DFT results

At the r2SCAN+rVV10 level, monolayer PtS2 on Nb(110) (remark: the sheet didn't stay whole) shows an unrelaxed W_sep of 5.44 J/m^2, an interlayer distance of 1.82 Å, a contact work function of 4.71 eV and a change in vacuum level upon adsorption of the 2D material of 0.907 eV.